Calculated properties

CaB2H8 in P42/m, neutral Ca vacancy, 44-atom cell by DFT (PBEsol) -> net spin moment of the cell 2 μB, largest spin moment on one atom 0.072 μB
FeAlO4 in I41md, neutral Fe_Al, 36-atom cell by r2SCAN+rVV10 (remark: not the ground state; doubtful: the moment doesn't fit the electron count, so bands are partly filled on this k-mesh) -> net spin moment of the cell 20.56 μB, largest spin moment on one atom 2.595 μB